{"compound": "amorphous InGaZnO4 of low density (4.75 g/cm³)", "system": "Zn atom (bonded to 3 O; 3.60 Å from the defect) at an O vacancy holding one H (charge -1; as H on metal; the missing O was bonded to 2 In and 1 Zn; nearest metals In at 1.4 Å, In at 2.4 Å, Zn at 2.6 Å, Ga at 3.1 Å and In at 3.7 Å)", "method": "LAK on r²SCAN geometries", "remark": "such values missed their lab check; a learned potential made the glass; metals trap two of the electrons, and in HSE06 such forms are almost never as stable as charge +1", "⁶⁷Zn C_Q [MHz]": 47.5}